{"compound": "Sb4O5Br2", "space_group": "P2_1/c, #14", "method": "r²SCAN", "electron effective mass parallel to the layers [mₑ]": 1.1, "electron effective mass for density of states calculations [mₑ]": 1.7, "effective conduction band density of states (300 K) [cm^-3]": 5.7e+19, "gap to the next-higher conduction band [eV]": 0.00, "m_h* [mₑ]": 0.70, "effective mass of holes within the layers [mₑ]": 0.72}
{"compound": "PtN2Se2", "space_group": "C2/m", "method": "r2SCAN+rVV10", "electron effective mass parallel to the layers [mₑ]": 0.44, "electron effective mass for density of states calculations [mₑ]": 4.3, "effective conduction band density of states (300 K) [cm^-3]": 2.2e+20, "gap to the next-higher conduction band [eV]": 0.50, "m_h* [mₑ]": 4.4, "effective mass of holes within the layers [mₑ]": 3.0}
{"compound": "InGeF5", "space_group": "Immm, #71", "method": "r²SCAN", "electron effective mass parallel to the layers [mₑ]": 0.89, "electron effective mass for density of states calculations [mₑ]": 1.4, "effective conduction band density of states (300 K) [cm^-3]": 4.1e+19, "gap to the next-higher conduction band [eV]": 1.78, "m_h* [mₑ]": 1.5, "effective mass of holes within the layers [mₑ]": 1.0}
{"compound": "RbH2SeI", "space_group": "Pmma, #51", "method": "r2SCAN+rVV10", "electron effective mass parallel to the layers [mₑ]": 0.44, "electron effective mass for density of states calculations [mₑ]": 0.39, "effective conduction band density of states (300 K) [cm^-3]": 6.2e+18, "gap to the next-higher conduction band [eV]": 0.48, "m_h* [mₑ]": 1.2, "effective mass of holes within the layers [mₑ]": 1.6}
{"compound": "hafnium pentatelluride (HfTe5)", "space_group": "Cm, #8", "method": "r2SCAN+rVV10", "electron effective mass parallel to the layers [mₑ]": 0.12, "electron effective mass for density of states calculations [mₑ]": 0.24, "effective conduction band density of states (300 K) [cm^-3]": 2.9e+18, "gap to the next-higher conduction band [eV]": 0.44, "m_h* [mₑ]": 0.33, "effective mass of holes within the layers [mₑ]": 0.22}
{"compound": "ZnPbO2", "space_group": "Pmn2_1, #31", "method": "r2SCAN+rVV10", "electron effective mass parallel to the layers [mₑ]": 0.50, "electron effective mass for density of states calculations [mₑ]": 1.6, "effective conduction band density of states (300 K) [cm^-3]": 5e+19, "gap to the next-higher conduction band [eV]": 0.49, "m_h* [mₑ]": 1.9, "effective mass of holes within the layers [mₑ]": 1.5}
{"compound": "In5Cl4F3", "space_group": "C2/m, #12", "method": "r2SCAN+rVV10", "electron effective mass parallel to the layers [mₑ]": 0.53, "electron effective mass for density of states calculations [mₑ]": 0.88, "effective conduction band density of states (300 K) [cm^-3]": 2.1e+19, "gap to the next-higher conduction band [eV]": 0.37, "m_h* [mₑ]": 0.96, "effective mass of holes within the layers [mₑ]": 1.2}
{"compound": "LaPb6O7Cl", "space_group": "C2/m, #12", "method": "r2SCAN+rVV10", "electron effective mass parallel to the layers [mₑ]": 0.53, "electron effective mass for density of states calculations [mₑ]": 0.68, "effective conduction band density of states (300 K) [cm^-3]": 1.4e+19, "gap to the next-higher conduction band [eV]": 0.26, "m_h* [mₑ]": 3.1, "effective mass of holes within the layers [mₑ]": 2.3}
{"compound": "TlGeON", "space_group": "Pca2_1, #29", "method": "r2SCAN+rVV10", "electron effective mass parallel to the layers [mₑ]": 0.42, "electron effective mass for density of states calculations [mₑ]": 1.5, "effective conduction band density of states (300 K) [cm^-3]": 4.5e+19, "gap to the next-higher conduction band [eV]": 0.00, "m_h* [mₑ]": 2.3, "effective mass of holes within the layers [mₑ]": 1.6}
{"compound": "SbNSe", "space_group": "P2_1/c, #14", "method": "r2SCAN+rVV10", "electron effective mass parallel to the layers [mₑ]": 0.54, "electron effective mass for density of states calculations [mₑ]": 1.8, "effective conduction band density of states (300 K) [cm^-3]": 5.9e+19, "gap to the next-higher conduction band [eV]": 0.16, "m_h* [mₑ]": 0.53, "effective mass of holes within the layers [mₑ]": 0.35}
{"compound": "HfPaSe4", "space_group": "C2/m, #12", "method": "r2SCAN+rVV10", "electron effective mass parallel to the layers [mₑ]": 0.67, "electron effective mass for density of states calculations [mₑ]": 2.3, "effective conduction band density of states (300 K) [cm^-3]": 8.7e+19, "E(next same-spin CB) − E(lowest CB) [eV]": 0.12, "m_h* [mₑ]": 27, "effective mass of holes within the layers [mₑ]": 19}
{"compound": "KSn(C2O4)F", "space_group": "P21/c", "method": "r2SCAN+rVV10", "electron effective mass parallel to the layers [mₑ]": 2.8, "electron effective mass for density of states calculations [mₑ]": 4.9, "effective conduction band density of states (300 K) [cm^-3]": 2.7e+20, "gap to the next-higher conduction band [eV]": 0.00, "m_h* [mₑ]": 2.3, "effective mass of holes within the layers [mₑ]": 1.5}
{"compound": "Al2Bi2Ag2S3Cl8", "space_group": "P-62c, #190", "method": "r2SCAN+rVV10", "electron effective mass parallel to the layers [mₑ]": 0.59, "electron effective mass for density of states calculations [mₑ]": 0.56, "effective conduction band density of states (300 K) [cm^-3]": 1.1e+19, "gap to the next-higher conduction band [eV]": 0.06, "m_h* [mₑ]": 0.65, "valence band DOS mass [mₑ]": 2.2}
{"compound": "VCrS4", "space_group": "C2, #5", "method": "r2SCAN+rVV10", "electron effective mass parallel to the layers [mₑ]": 2.0, "electron effective mass for density of states calculations [mₑ]": 6.5, "effective conduction band density of states (300 K) [cm^-3]": 4.2e+20, "E(next same-spin CB) − E(lowest CB) [eV]": 0.06, "exchange splitting between the conduction band minima of the two spin channels [eV]": 0.04, "m_h* [mₑ]": 1.3}
{"compound": "PbHS", "space_group": "P2_1/c, #14", "method": "r2SCAN+rVV10", "electron effective mass parallel to the layers [mₑ]": 0.20, "electron effective mass for density of states calculations [mₑ]": 1.1, "effective conduction band density of states (300 K) [cm^-3]": 2.8e+19, "gap to the next-higher conduction band [eV]": 0.31, "m_h* [mₑ]": 0.32, "effective mass of holes within the layers [mₑ]": 0.21}
{"compound": "C4H6CuN8", "space_group": "P2_1/c, #14", "method": "r2SCAN+rVV10", "electron effective mass parallel to the layers [mₑ]": 17, "electron effective mass for density of states calculations [mₑ]": 7.6, "effective conduction band density of states (300 K) [cm^-3]": 5.2e+20, "E(next same-spin CB) − E(lowest CB) [eV]": 0.00, "exchange splitting between the conduction band minima of the two spin channels [eV]": 2.76, "m_h* [mₑ]": 14}
{"compound": "GaRhO3", "space_group": "Cmc21", "method": "r2SCAN+rVV10", "electron effective mass parallel to the layers [mₑ]": 3.1, "electron effective mass for density of states calculations [mₑ]": 8.7, "effective conduction band density of states (300 K) [cm^-3]": 6.4e+20, "gap to the next-higher conduction band [eV]": 0.00, "m_h* [mₑ]": 2.4, "effective mass of holes within the layers [mₑ]": 1.6}
{"compound": "SnTeS4", "space_group": "C2/m", "method": "r2SCAN+rVV10", "electron effective mass parallel to the layers [mₑ]": 0.40, "electron effective mass for density of states calculations [mₑ]": 0.91, "effective conduction band density of states (300 K) [cm^-3]": 2.2e+19, "gap to the next-higher conduction band [eV]": 0.97, "m_h* [mₑ]": 0.69, "effective mass of holes within the layers [mₑ]": 0.57}
{"compound": "NdI2Br", "space_group": "C2/m, #12", "method": "r2SCAN+rVV10", "electron effective mass parallel to the layers [mₑ]": 1.1, "electron effective mass for density of states calculations [mₑ]": 2.2, "effective conduction band density of states (300 K) [cm^-3]": 7.9e+19, "gap to the next-higher conduction band [eV]": 0.06, "m_h* [mₑ]": 1.3, "effective mass of holes within the layers [mₑ]": 1.6}
{"compound": "MgBr6", "space_group": "P-1, #2", "method": "r2SCAN+rVV10", "electron effective mass parallel to the layers [mₑ]": 0.30, "electron effective mass for density of states calculations [mₑ]": 2.8, "effective conduction band density of states (300 K) [cm^-3]": 1.1e+20, "gap to the next-higher conduction band [eV]": 0.00, "m_h* [mₑ]": 3.7, "effective mass of holes within the layers [mₑ]": 4.3}
{"compound": "In2S3", "space_group": "Cm", "method": "r2SCAN+rVV10", "electron effective mass parallel to the layers [mₑ]": 0.40, "electron effective mass for density of states calculations [mₑ]": 0.81, "effective conduction band density of states (300 K) [cm^-3]": 1.8e+19, "gap to the next-higher conduction band [eV]": 2.19, "m_h* [mₑ]": 0.88, "effective mass of holes within the layers [mₑ]": 2.7}
{"compound": "TaS2Br", "space_group": "Cmcm, #63", "method": "r2SCAN+rVV10", "electron effective mass parallel to the layers [mₑ]": 0.50, "electron effective mass for density of states calculations [mₑ]": 1.9, "effective conduction band density of states (300 K) [cm^-3]": 6.5e+19, "gap to the next-higher conduction band [eV]": 0.13, "m_h* [mₑ]": 0.44, "effective mass of holes within the layers [mₑ]": 0.36}
{"compound": "AgPb5Br12", "space_group": "C2/m", "method": "r2SCAN+rVV10", "electron effective mass parallel to the layers [mₑ]": 18, "electron effective mass for density of states calculations [mₑ]": 8.3, "effective conduction band density of states (300 K) [cm^-3]": 6e+20, "E(next same-spin CB) − E(lowest CB) [eV]": 2.34, "m_h* [mₑ]": 11, "effective mass of holes within the layers [mₑ]": 8.6}
{"compound": "tantalum dioxide chloride (TaO2Cl)", "space_group": "Cmcm, #63", "method": "r2SCAN+rVV10", "electron effective mass parallel to the layers [mₑ]": 0.34, "electron effective mass for density of states calculations [mₑ]": 1.4, "effective conduction band density of states (300 K) [cm^-3]": 4.1e+19, "gap to the next-higher conduction band [eV]": 0.24, "m_h* [mₑ]": 2.5, "effective mass of holes within the layers [mₑ]": 1.8}
{"compound": "MoO2Br2", "space_group": "Cc", "method": "r2SCAN+rVV10", "electron effective mass parallel to the layers [mₑ]": 0.71, "electron effective mass for density of states calculations [mₑ]": 2.7, "effective conduction band density of states (300 K) [cm^-3]": 1.1e+20, "gap to the next-higher conduction band [eV]": 0.09, "m_h* [mₑ]": 1.5, "effective mass of holes within the layers [mₑ]": 1.4}
{"compound": "AgCl4F", "space_group": "C2/c, #15", "method": "r2SCAN+rVV10", "electron effective mass parallel to the layers [mₑ]": 1.1, "electron effective mass for density of states calculations [mₑ]": 1.9, "effective conduction band density of states (300 K) [cm^-3]": 6.8e+19, "gap to the next-higher conduction band [eV]": 0.47, "m_h* [mₑ]": 3.1, "effective mass of holes within the layers [mₑ]": 2.6}
{"compound": "CdOH", "space_group": "C2/m, #12", "method": "r2SCAN+rVV10", "electron effective mass parallel to the layers [mₑ]": 0.63, "electron effective mass for density of states calculations [mₑ]": 0.47, "effective conduction band density of states (300 K) [cm^-3]": 8e+18, "gap to the next-higher conduction band [eV]": 3.31, "m_h* [mₑ]": 0.82, "effective mass of holes within the layers [mₑ]": 0.75}
{"compound": "churchite-(Y) (YPO4·2H2O)", "method": "r2SCAN+rVV10", "electron effective mass parallel to the layers [mₑ]": 0.55, "electron effective mass for density of states calculations [mₑ]": 0.55, "effective conduction band density of states (300 K) [cm^-3]": 1e+19, "gap to the next-higher conduction band [eV]": 0.33, "m_h* [mₑ]": 7.9, "effective mass of holes within the layers [mₑ]": 7.3}
{"compound": "AsP5", "space_group": "Cm", "method": "r2SCAN+rVV10", "electron effective mass parallel to the layers [mₑ]": 0.32, "electron effective mass for density of states calculations [mₑ]": 0.58, "effective conduction band density of states (300 K) [cm^-3]": 1.1e+19, "gap to the next-higher conduction band [eV]": 0.73, "m_h* [mₑ]": 0.41, "effective mass of holes within the layers [mₑ]": 0.39}
{"compound": "GaSeI", "space_group": "Pca21", "method": "r2SCAN+rVV10", "electron effective mass parallel to the layers [mₑ]": 0.42, "electron effective mass for density of states calculations [mₑ]": 0.44, "effective conduction band density of states (300 K) [cm^-3]": 7.3e+18, "gap to the next-higher conduction band [eV]": 0.27, "m_h* [mₑ]": 1.4, "effective mass of holes within the layers [mₑ]": 1.0}
{"compound": "MnB12H12", "space_group": "C2/m, #12", "method": "r2SCAN+rVV10", "electron effective mass parallel to the layers [mₑ]": 4.0, "electron effective mass for density of states calculations [mₑ]": 3.2, "effective conduction band density of states (300 K) [cm^-3]": 1.5e+20, "E(next same-spin CB) − E(lowest CB) [eV]": 0.00, "m_h* [mₑ]": 8.6, "effective mass of holes within the layers [mₑ]": 5.9}
{"compound": "LaPoI", "space_group": "Pmmn, #59", "method": "r2SCAN+rVV10", "electron effective mass parallel to the layers [mₑ]": 1.1, "electron effective mass for density of states calculations [mₑ]": 2.6, "effective conduction band density of states (300 K) [cm^-3]": 1.1e+20, "gap to the next-higher conduction band [eV]": 0.00, "m_h* [mₑ]": 0.83, "effective mass of holes within the layers [mₑ]": 0.59}